DFT results

clean (-111) face of HfO2 in the monoclinic phase, surface O atom (bonded to 2 Hf, and to C of the adsorbate; 0.1 Å above the adsorbate-free surface's top heavy atom) beside intact adsorbed hexafluorobutadiene, coverage 0.76 per nm² by HSE06 ΔSCF on r2SCAN+rVV10 geometries (remark: its lab check passed, but had no case like this; at best metastable, as a reacted form is lower) → O 1s core ionization energy (relative to the vacuum level of the surface with no adsorbate, calibrated using one experimental peak) 537.58 eV, O 1s chemical shift referenced to the substrate's own O 1s line 2.10 eV
α-quartz SiO2(10-10) carrying 7.6 nm⁻² of vicinal silanols, surface O atom (bonded to H and Si, and to Ga of the adsorbate; donating an H bond to O; level with the adsorbate-free surface's top heavy atom) beside intact adsorbed GaMe3, coverage 0.76 per nm² by PBEsol ΔSCF on r2SCAN+rVV10 geometries (remark: its lab check passed, but had no case like this) → O 1s core ionization energy (relative to the vacuum level of the surface with no adsorbate, calibrated using one experimental peak) 538.37 eV, O 1s chemical shift referenced to the substrate's own O 1s line 0.29 eV